Computed values

DFT-HSE06 run on Ru3Sn2S2 [R-3m] finished: sizes of the largest moments within atomic spheres (Ru) = 0.53 μB